Within DFT-r2SCAN, tetragonal NbP (I4₁md) (-1.6% strain applied along the [110] axis) is found to have a strain energy Es of 5.090 meV per atom and an axial stress under uniaxial loading (tensile positive) of -6.240 GPa.
Within PET-MAD-S 1.6+D3(BJ) (machine-learned potential), cubic Br₃RbSn (Pm3̄m) (biaxial ε∥ = +1%, (111) plane) is found to have a strain energy Es of 0.497 meV per atom and an avg. in-plane stress (+ = tension) of 0.209 GPa.
Within PET-OMat-S (machine-learned potential), cubic Hg₄Se₃Te (P4̄3m) (biaxial ε∥ = +1%, (001) plane) is found to have a strain energy Es of 0.767 meV per atom and an avg. in-plane stress (+ = tension) of 0.380 GPa.
Within Stillinger-Weber (force field), GaN (under +1.5% shear between [11̄00] and [0001]) is found to have a strain energy Es of 0.783 meV per atom and a τ_shear of 1.454 GPa.
orthorhombic PbSSnTe (Pmm2) (biaxial ε∥ = +0.5%, (001) plane) was studied in DFT (LDA), where its strain energy Es equals 0.405 meV per atom and its avg. in-plane stress (+ = tension) equals 0.471 GPa.
rhombohedral CoOPtSe (R3m) (biaxial ε∥ = -3.6%, (101̄0) plane) was studied in PET-OMAD-S (machine-learned potential), where its strain energy Es equals 36.97 meV per atom and its avg. in-plane stress (+ = tension) equals -12.10 GPa.
trigonal GePb₂S₃ (P3̄m1) (+2.4% (0001) biaxial strain, out-of-plane dimension fixed) was studied in SevenNet-l3i5 (machine-learned potential), where its strain energy Es equals 10.98 meV per atom and its avg. in-plane stress (+ = tension) equals 2.833 GPa.
rhombohedral MoSTe (R3m) (biaxial ε∥ = +1.2%, (0001) plane) was studied in PBE+D3(BJ), where its strain energy Es equals 3.536 meV per atom and its avg. in-plane stress (+ = tension) equals 2.425 GPa.
tetragonal Co₂NiSi₆ (I4/mmm) (biaxial ε∥ = -2%, (001) plane) was studied in GFN1-xTB (tight binding), where its strain energy Es equals 4.207 meV per atom and its avg. in-plane stress (+ = tension) equals -2.172 GPa.
Within GFN1-xTB (tight binding), trigonal O₂Ti (P3₂21) (biaxial ε∥ = -0.8%, (0001) plane) is found to have a strain energy Es of 0.415 meV per atom and an avg. in-plane stress (+ = tension) of -0.493 GPa.
Within MACE-MPA-0 (machine-learned potential), goethite (FeHO₂) (+1.5% strain applied along the [100] axis) is found to have a strain energy Es of 1.124 meV per atom and an axial stress under uniaxial loading (tensile positive) of 2.620 GPa.
orthorhombic Hf₂O₈SiTi (Cmm2) (biaxial ε∥ = -2%, (100) plane) was studied in DFT-PBE (remark: doubtful), where its strain energy Es equals 16.91 meV per atom.
monoclinic Al₃As₄In (Cm) (-2% strain applied along the [001] axis) was studied in SevenNet-l3i5+D3(BJ) (machine-learned potential), where its strain energy Es equals 2.270 meV per atom and its axial stress under uniaxial loading (tensile positive) equals -1.485 GPa.
TiV2WN4 (Pmm2) (-0.8% biaxial strain in the (001) plane) was studied in GFN1-xTB (tight binding), where its strain energy Es equals 1.961 meV per atom and its avg. in-plane stress (+ = tension) equals -5.250 GPa.
Within PET-OMAD-S (machine-learned potential), monoclinic CuInO₈W₂ (C2/c) (biaxial ε∥ = +1.2%, (100) plane) is found to have a strain energy Es of 2.038 meV per atom and an avg. in-plane stress (+ = tension) of 2.317 GPa.
Within MACE-MPA-0 (machine-learned potential), rhombohedral CHfN₄Zr₄ (R3̄m) (biaxial ε∥ = +2%, (112̄0) plane) is found to have a strain energy Es of 14.53 meV per atom and an avg. in-plane stress (+ = tension) of 9.172 GPa.
HfZr2N3 (P-6m2) (-0.5% biaxial strain in the (0001) plane) was studied in PET-OMAD-S (machine-learned potential), where its strain energy Es equals 0.948 meV per atom and its avg. in-plane stress (+ = tension) equals -2.649 GPa.
Within DFT-r2SCAN, an atomically thin sheet of Se₄SnZr (in-plane εxx = εyy = +1.5%) is found to have a strain energy Es of 4.513 meV per atom and an average in-plane stress (tensile positive) of 1.099 N/m.
Cu2BiS3 (P21/c) (-0.75% uniaxial strain along [100]) was studied in DFT-PBEsol, where its strain energy Es equals 0.174 meV per atom and its axial stress under uniaxial loading (tensile positive) equals -0.285 GPa.
monoclinic AlInN₁₀Sc₈ (P2/m) (biaxial ε∥ = +3%, (001) plane) was studied in DFT (LDA) (remark: doubtful), where its strain energy Es equals 28.97 meV per atom.
Within rev-vdW-DF2, monoclinic BiSb₃Sn₂Te₈ (Cm) (biaxial ε∥ = +1.5%, (100) plane) is found to have a strain energy Es of 2.855 meV per atom and an avg. in-plane stress (+ = tension) of 0.914 GPa.
monoclinic MoS₂Se₂W (Pm) (biaxial ε∥ = -0.5%, (001) plane) was studied in PET-OMat-S+D3(BJ) (machine-learned potential), where its strain energy Es equals 0.675 meV per atom and its avg. in-plane stress (+ = tension) equals -1.171 GPa.
Within DFT-PBEsol, GaAlN2 (Pm) (+2.4% biaxial strain in the (010) plane) is found to have a strain energy Es of 15.18 meV per atom and an avg. in-plane stress (+ = tension) of 9.259 GPa.
HfZrS2Se2 (P-3m1) (-2% biaxial strain in the (0001) plane) was studied in PET-OMAD-S+D3(BJ) (machine-learned potential), where its strain energy Es equals 7.120 meV per atom and its avg. in-plane stress (+ = tension) equals -2.812 GPa.
cubic O₂Si (Fd3̄m) (biaxial ε∥ = +1%, (110) plane) was studied in non-SCC DFTB (tight binding), where its strain energy Es equals 2.690 meV per atom and its avg. in-plane stress (+ = tension) equals 2.653 GPa.
Within DFT-PBEsol, tetragonal Al₅As₄Sb (I4̄m2) (biaxial ε∥ = -0.5%, (001) plane) is found to have a strain energy Es of 0.401 meV per atom and an avg. in-plane stress (+ = tension) of -0.509 GPa.
ScNbO4 (Pmn21) (-2% uniaxial strain along [001]) was studied in PET-OMat-S (machine-learned potential), where its strain energy Es equals 3.123 meV per atom and its axial stress under uniaxial loading (tensile positive) equals -4.112 GPa.
orthorhombic BiO₆Sr₂Ta (Amm2) (+2% (010) biaxial strain, out-of-plane dimension fixed) was studied in DFT-PBEsol, where its strain energy Es equals 4.630 meV per atom and its avg. in-plane stress (+ = tension) equals 2.430 GPa.
tetragonal BaO₆PbZr₂ (P4/mmm) (+1.5% strain applied along the [110] axis) was studied in DFT-PBEsol, where its strain energy Es equals 2.022 meV per atom and its axial stress under uniaxial loading (tensile positive) equals 3.181 GPa.
rhombohedral GaInO₃ (R3̄) (+0.5% strain applied along the [11̄00] axis) was studied in DFT-PBEsol, where its strain energy Es equals 0.165 meV per atom and its axial stress under uniaxial loading (tensile positive) equals 1.014 GPa.
Within DFT-PBE, monoclinic AlGa₂InO₆ (Cm) (-1% strain applied along the [001] axis) is found to have a strain energy Es of 0.812 meV per atom and an axial stress under uniaxial loading (tensile positive) of -2.112 GPa.
Within GFN1-xTB (tight binding), monoclinic AlGa₂InP₄ (Cm) (biaxial ε∥ = -2%, (010) plane) is found to have a strain energy Es of 7.984 meV per atom and an avg. in-plane stress (+ = tension) of -2.828 GPa.